First-principles data

Formula & Space group & Case & Functional & Computed VBM–CBM gap [eV] & expt. \\
\hline
Al$_{5}$Rh$_{4}$Nb & P4/mmm, no. 123 & (110) facet, d$_{slab}$ = 8.3 Å & r²SCAN & 0.00 & - \\
Ag3AuAl4O8 & Imm2 & - & HSE06 & 1.91 & - \\
CoLaGe$_{3}$ & I4mm, no. 107 & (100) facet, d$_{slab}$ = 6.5 Å & PBEsol & 0.00 & bulk CoLaGe3 (I4mm): band gap 0 eV (a metal, no gap) \\
AlAgMg$_{2}$S$_{4}$ & I$\bar{4}$2m, no. 121 & (100) facet, d$_{slab}$ = 11.3 Å & HSE06 & 2.52 & - \\
PdZr$_{6}$Se$_{2}$ & P$\bar{6}$2m, no. 189 & (10$\bar{1}$0) facet, d$_{slab}$ = 19.3 Å & HSE06 & 0.00 & - \\
InGaTe3 & P21/c & - & WC & 0.71 & - \\
Ga$_{4}$CoIrSc$_{2}$ & Amm2, no. 38 & (010) facet, d$_{slab}$ = 6.1 Å & r²SCAN & 0.00 & - \\
WTa$_{2}$B$_{2}$ & P4/mbm, no. 127 & (100) facet, d$_{slab}$ = 15.2 Å & AM05 & 0.00 & - \\
SnSeTe & C2/m, no. 12 & (110) facet, d$_{slab}$ = 7.6 Å & HSE06 & 0.00 & - \\
Hg3ZnSe4 & I-42m & - & HSE12s & 0.52 & - \\
Sn$_{2}$Co$_{4}$ScGe$_{4}$ & I$\bar{4}$2m, no. 121 & (001) facet, d$_{slab}$ = 8.3 Å & r²SCAN & 0.00 & - \\
RhAsS & Pca2$_{1}$, no. 29 & (010) facet, d$_{slab}$ = 11.5 Å & LDA & 0.23 & bulk RhAsS (phase not stated): band gap 1.2 eV \\